DFT results

formula	symmetry	case	functional	remark	result
c-indium sesquioxide	-	Mo_{In}–O_{i} center, charge 0, C1 symmetry, local vibrational mode: the 3rd highest of 6, mostly of atoms other than the defect's O	RPBE at r2SCAN's lattice	its lab check passed, but had no case like this	harmonic wavenumber 671 cm-1
Ir(111) surface with a (2×2) overlayer of O in fcc hollows at 0.25 ML coverage	-	band of the antisymmetric deformation of CH3 bonded to C (mixed with the bend of CH bonded to two C and Ru; 2 modes per cell) at the reacting site after the step Ru(EtCp)2 → C14H17Ru* + H* (Ru(EtCp)2 dissociates at a C-H bond of an ethyl's CH3), computational cell 1.0 nm² in area	r2SCAN+rVV10	such values missed their lab check in r2SCAN+rVV10; the product may have lower forms	harmonic wavenumber (intensity-weighted mean) 1477 cm-1; harmonic wavenumber with D in place of H 1067 cm-1
(101) surface of α-cristobalite SiO2 with 4.9 Q³ silanols/nm²	-	band of the Si-O stretch of OH bonded to Si (mixed with the motion of the slab's own bonds; the lower in wavenumber of 2 such; one mode per cell) at the reacting site before the step O-HfCl3* + N2H4 → O-HfCl2(NHNH2)* + HCl (earlier: HfCl4 binds at O-H and loses Cl as HCl), computational cell 1.6 nm² in area	rev-vdW-DF2	such values missed their lab check in r2SCAN+rVV10	harmonic wavenumber 903 cm-1
wurtzite AlN	P63mc	Li on Al's site next to interstitial H, charge -1, C3v symmetry, local vibrational mode: the highest of 2, mainly a stretch of N-H	RPBE at r2SCAN's lattice	-	harmonic wavenumber 3527 cm-1
(0001) surface of β-Si3N4 bearing 6.0 NH2 and 6.0 NH per square nanometer	-	band of the free N-H stretch of hydrogen-bonded NH2 bonded to Si (one mode per cell) at the reacting site before the step N-HfCl(NH2)2* + NH3 → N-Hf(NH2)3* + HCl (earlier: HfCl4 binds at N-H and loses Cl as HCl, then NH3 replaces the grafted group's Cl with NH2, releasing HCl (twice)), computational cell 1.5 nm² in area	DFT-PBEsol	such values missed their lab check in r2SCAN+rVV10	harmonic wavenumber 3472 cm-1
ZnTe	F-43m	Al on Zn's site next to N on Te's site, charge 0, C3v symmetry, local vibrational mode: the 2nd highest of 4 found about its light atoms, 2-fold degenerate	HSE06 at r2SCAN's lattice	further local modes may be missing	harmonic wavenumber (64-site cell, one k-point) 458 cm-1
sinoite (disilicon dinitride oxide)	-	P_{Si}–P_{Si} center, charge 0, C1 symmetry, local vibrational mode: the highest of 2, mainly a stretch of N-P	DFT (r2SCAN)	its lab check passed, but had no case like this	harmonic wavenumber 1311 cm-1; harmonic wavenumber (¹⁵N in place of ¹⁴N at an N 1.53 Å from the defect's P) 1279 cm-1
(2×2)-O/Ru(0001), 0.25 ML in hcp hollow sites	-	band of the scissor of CH2 bonded to C and Zn (one mode per cell) at the reacting site after the step ZnEt2 → ZnEt* + Et*, computational cell 1.0 nm² in area	DFT-PBEsol	such values missed their lab check in r2SCAN+rVV10; the product may have lower forms	harmonic wavenumber 1378 cm-1
hafnium dioxide	Pca21, orthorhombic	Si_{Hf}–V_{O} center, charge +2, at a 3-fold site of O, C1 symmetry, local vibrational mode: the highest of 2, mainly a stretch of O-Si	RPBE at r2SCAN's lattice	its lab check passed, but had no case like this; the structure may be metastable in r2SCAN	harmonic wavenumber 822 cm-1
uncovered (0001) face of cobalt	-	band of the bend of CH bonded to two C (the 3rd highest in wavenumber of 3 such; one mode per cell) at the reacting site after the step aniline → NHPh* + H* (aniline dissociates at a bond to H), computational cell 0.8 nm² in area	r2SCAN+rVV10	such values missed their lab check in r2SCAN+rVV10; the product may have lower forms	harmonic wavenumber 844 cm-1
amorphous InGaZnO4 with a surface OH density of 6.9 nm⁻²	-	band of the torsion of OH bonded to Ga (mixed with the bend of OH bonded to In and Zr; 2 modes per cell) at the reacting site after the step O-ZrCl3* + H2O → O-ZrCl2(OH)* + HCl (earlier: ZrCl4 binds at O-H and loses Cl as HCl), computational cell 1.2 nm² in area	rev-vdW-DF2	such values missed their lab check in r2SCAN+rVV10; one small patch, and a learned potential made the glass; other bonds also changed, which the equation doesn't show; the product may have lower forms	harmonic wavenumber (intensity-weighted mean) 459 cm-1
hexagonal lanthanum(III) oxide	P-3m1, trigonal	Si_{La}–V_{O} center, charge +2, at a 6-fold site of O, C1 but nearly Cs symmetry, local vibrational mode: the highest of 4	HSE06 at r2SCAN's lattice	its lab check passed, but had no case like this	harmonic wavenumber 870 cm-1
fully passivated Si(100)-2×1 with one OH on each dimer atom along one side of the row and one H on each along the other	-	band of the O-H stretch of OH bonded to Si (one mode per cell) at the reacting site before the step O-H* + O-MoO2Cl* → (O)2MoO2* + HCl (earlier: MoO2Cl2 binds at O-H and loses Cl as HCl), computational cell 1.2 nm² in area	r2SCAN+rVV10	-	harmonic wavenumber 3789 cm-1; anharmonic wavenumber (Morse estimate) 3600 cm-1; harmonic wavenumber with D in place of H 2759 cm-1
4H-carborundum	P63mc, hexagonal	B_{Si}–Be_{Si} center, 4H polytype, charge -1, C1 symmetry, local vibrational mode: the 2nd highest of 3, mostly of atoms other than the defect's B and Be, in a phonon gap	PBEsol at r2SCAN's lattice	its lab check passed, but had no case like this	harmonic wavenumber 704 cm-1
uncovered (111) face of silver	-	gain peak (mostly the symmetric C-H stretch of CH3 bonded to Si) in the infrared difference spectrum (after less before, reacting groups only, field normal to the surface, 20 cm-1 line width) of the step SiMe3(NMe2) → SiMe3* + NMe2*, computational cell 1.2 nm² in area	r2SCAN+rVV10	such values missed their lab check in r2SCAN+rVV10; the product may have lower forms	harmonic wavenumber 2974 cm-1
wurtzite gallium(III) nitride	P63mc, hexagonal	Al_{Ga}–V_{Ga} center, charge -2, C1 symmetry, local vibrational mode: the 2nd highest of 5 found about its light atoms, mostly of atoms other than the defect's Al	HSE06 at r2SCAN's lattice	may lie within the host's longitudinal optical band	harmonic wavenumber 761 cm-1